DFT results

Cu3ZnPd2 (P-3m1) by DFT-PBE (remark: doubtful: it includes the strain energy of another functional's geometry) -> ΔH_mix relative to CuZn (Pm-3m) and CuPd (Pm-3m) -62.10 meV per atom